KPO<sub>2</sub>F<sub>2</sub> [Pnma, No. 62]; r2SCAN; elastic constant (C11) 18.8 GPa; elastic constant (C12) 21.1 GPa; elastic constant (C13) 14.5 GPa; elastic constant (C22) 42.1 GPa; elastic constant (C23) 19.5 GPa; elastic constant (C33) 25.8 GPa
K6Na3GaSb4 [P63/mmc]; r2SCAN+rVV10; elastic constant (C11) 37.7 GPa; elastic constant (C12) 11.5 GPa; elastic constant (C13) 10.3 GPa; elastic constant (C33) 38.9 GPa; elastic constant (C44) 11.0 GPa
Rh<sub>6</sub>MgP<sub>4</sub> [P-6m2, No. 187]; r2SCAN; elastic constant (C11) 348 GPa; elastic constant (C12) 166 GPa; elastic constant (C13) 171 GPa; elastic constant (C33) 290 GPa; elastic constant (C44) 33.6 GPa
Cr<sub>3</sub>Sr<sub>5</sub>F<sub>19</sub> [P1, No. 1]; r2SCAN+U; elastic constant (C11) 127 GPa; elastic constant (C12) 26.7 GPa; elastic constant (C13) 19.3 GPa; elastic constant (C22) 85.4 GPa; elastic constant (C23) 50.9 GPa; elastic constant (C33) 87.6 GPa
La4GaAl3 [Pmm2]; r2SCAN; elastic constant (C44) 15.3 GPa; elastic constant (C55) 2.2 GPa; elastic constant (C66) 48.1 GPa
InLaBa<sub>2</sub>Se<sub>4</sub> [P2/m, No. 10]; r2SCAN+rVV10; elastic constant (C46) 12.2 GPa
Nd3Si2S8I [C2/c]; r2SCAN; elastic constant (C44) 32.2 GPa; elastic constant (C55) 16.8 GPa; elastic constant (C66) 30.3 GPa; elastic constant (C15) 1.2 GPa; elastic constant (C25) -7.7 GPa; elastic constant (C35) -12.1 GPa
C<sub>6</sub>H<sub>8</sub>CoO<sub>4</sub> [C2/c, No. 15]; r2SCAN+rVV10; elastic constant (C11) 56.5 GPa; elastic constant (C12) 38.7 GPa; elastic constant (C13) 28.7 GPa; elastic constant (C22) 48.4 GPa; elastic constant (C23) 22.3 GPa; elastic constant (C33) 65.2 GPa
Cu<sub>2</sub>Ca<sub>3</sub>Ge<sub>4</sub> [C2/m, No. 12]; r2SCAN; elastic constant (C44) 43.5 GPa; elastic constant (C55) 32.3 GPa; elastic constant (C66) 58.9 GPa; elastic constant (C15) -0.7 GPa; elastic constant (C25) 0.1 GPa; elastic constant (C35) -5.6 GPa
Pt<sub>2</sub>NiTa [I4/mmm, No. 139]; r2SCAN; elastic constant (C11) 372 GPa; elastic constant (C12) 231 GPa; elastic constant (C13) 217 GPa; elastic constant (C33) 413 GPa; elastic constant (C44) 142 GPa; elastic constant (C66) 187 GPa
AlIrRhMg [F-43m, No. 216]; r2SCAN; elastic constant (C11) 331 GPa; elastic constant (C12) 120 GPa; elastic constant (C44) 113 GPa
La2YScS4 [P2/m]; r2SCAN; elastic constant (C44) 72.7 GPa; elastic constant (C55) 72.7 GPa; elastic constant (C66) 52.4 GPa; elastic constant (C15) -30.5 GPa; elastic constant (C25) 30.5 GPa; elastic constant (C35) -0.4 GPa
MnNbSi [Pnma, No. 62]; r2SCAN; elastic constant (C44) 148 GPa; elastic constant (C55) 118 GPa; elastic constant (C66) 176 GPa
CaGd2O4 [Pnma]; r2SCAN; elastic constant (C11) 109 GPa; elastic constant (C12) 81.6 GPa; elastic constant (C13) 38.5 GPa; elastic constant (C22) 262 GPa; elastic constant (C23) 83.4 GPa; elastic constant (C33) 193 GPa
ordered Ta<sub>0.5</sub>Nb<sub>0.5</sub>Au<sub>2</sub> [Cmmm, No. 65]; r2SCAN; elastic constant (C44) 70.4 GPa; elastic constant (C55) 49.3 GPa; elastic constant (C66) 70.0 GPa
Ni<sub>4</sub>ErAs<sub>2</sub> [P4<sub>2</sub>/mnm, No. 136]; r2SCAN; elastic constant (C11) 226 GPa; elastic constant (C12) 124 GPa; elastic constant (C13) 130 GPa; elastic constant (C33) 267 GPa; elastic constant (C44) 81.1 GPa; elastic constant (C66) 80.7 GPa
CrTi<sub>4</sub>C<sub>5</sub> [R-3m, No. 166]; r2SCAN; elastic constant (C11) 497 GPa; elastic constant (C12) 146 GPa; elastic constant (C13) 143 GPa; elastic constant (C33) 502 GPa; elastic constant (C44) 189 GPa; elastic constant (C14) 3.2 GPa
In<sub>3</sub>Au<sub>2</sub>PtSc<sub>3</sub> [P-62m, No. 189]; r2SCAN; elastic constant (C11) 187 GPa; elastic constant (C12) 84.5 GPa; elastic constant (C13) 90.8 GPa; elastic constant (C33) 108 GPa; elastic constant (C44) 66.1 GPa
Au<sub>2</sub>Mg<sub>5</sub>Y [Immm, No. 71]; r2SCAN; elastic constant (C11) 60.8 GPa; elastic constant (C12) 48.4 GPa; elastic constant (C13) 62.2 GPa; elastic constant (C22) 106 GPa; elastic constant (C23) 35.6 GPa; elastic constant (C33) 104 GPa
NiV<sub>2</sub>O<sub>10</sub>P<sub>2</sub> [P2<sub>1</sub>/c, No. 14]; r2SCAN+U; elastic constant (C46) 2.8 GPa
CuPtRhHf [Pmmm, No. 47]; r2SCAN; elastic constant (C44) 124 GPa; elastic constant (C55) 119 GPa; elastic constant (C66) 100 GPa
Rb2GeS3 [C2/m]; r2SCAN+rVV10; elastic constant (C44) 3.7 GPa; elastic constant (C55) 12.3 GPa; elastic constant (C66) 3.1 GPa; elastic constant (C15) 6.1 GPa; elastic constant (C25) -0.2 GPa; elastic constant (C35) -1.1 GPa
Ga<sub>2</sub>Zn<sub>2</sub>Au<sub>5</sub> [C2/m, No. 12]; r2SCAN; elastic constant (C44) 21.2 GPa; elastic constant (C55) 33.4 GPa; elastic constant (C66) 9.8 GPa; elastic constant (C15) -13.1 GPa; elastic constant (C25) 6.7 GPa; elastic constant (C35) -22.4 GPa
ZnRuLa<sub>2</sub>C [P4/mmm, No. 123]; r2SCAN; elastic constant (C11) 170 GPa; elastic constant (C12) 33.5 GPa; elastic constant (C13) 36.1 GPa; elastic constant (C33) 326 GPa; elastic constant (C44) 25.5 GPa; elastic constant (C66) 20.6 GPa
Ti4In3Al [P4/mmm]; r2SCAN; elastic constant (C11) 202 GPa; elastic constant (C12) 47.6 GPa; elastic constant (C13) 65.6 GPa; elastic constant (C33) 160 GPa; elastic constant (C44) 84.0 GPa; elastic constant (C66) 40.0 GPa
CuAgTl<sub>2</sub>Se<sub>4</sub> [I-4, No. 82]; r2SCAN+rVV10; elastic constant (C11) 63.5 GPa; elastic constant (C12) 49.0 GPa; elastic constant (C13) 48.1 GPa; elastic constant (C33) 66.5 GPa; elastic constant (C44) 20.8 GPa; elastic constant (C66) 23.1 GPa
Pb<sub>2</sub>P<sub>2</sub>S<sub>6</sub> [P2<sub>1</sub>/c, No. 14]; r2SCAN; elastic constant (C44) 22.4 GPa; elastic constant (C55) 21.4 GPa; elastic constant (C66) 16.5 GPa; elastic constant (C15) -1.7 GPa; elastic constant (C25) 0.3 GPa; elastic constant (C35) 1.6 GPa
Os<sub>7</sub>Tm<sub>4</sub>Ge<sub>6</sub> [Im-3m, No. 229]; r2SCAN; elastic constant (C11) 319 GPa; elastic constant (C12) 119 GPa; elastic constant (C44) 95.2 GPa
Ga<sub>5</sub>Pd<sub>5</sub>Y<sub>2</sub> [Pmmm, No. 47]; r2SCAN; elastic constant (C44) 45.1 GPa; elastic constant (C55) 47.9 GPa; elastic constant (C66) 44.2 GPa
ordered La<sub>3</sub>IrTe<sub>1.5</sub>Se<sub>0.5</sub> [C2/m, No. 12]; r2SCAN+rVV10; elastic constant (C11) 121 GPa; elastic constant (C12) 36.9 GPa; elastic constant (C13) 47.8 GPa; elastic constant (C22) 96.2 GPa; elastic constant (C23) 49.6 GPa; elastic constant (C33) 89.9 GPa
ZnIrRuGe [F-43m, No. 216]; r2SCAN; elastic constant (C11) 392 GPa; elastic constant (C12) 164 GPa; elastic constant (C44) 88.3 GPa
SnTi<sub>2</sub>S<sub>4</sub> [C2/m, No. 12]; r2SCAN; elastic constant (C11) 103 GPa; elastic constant (C12) 30.3 GPa; elastic constant (C13) 27.3 GPa; elastic constant (C22) 136 GPa; elastic constant (C23) 33.2 GPa; elastic constant (C33) 104 GPa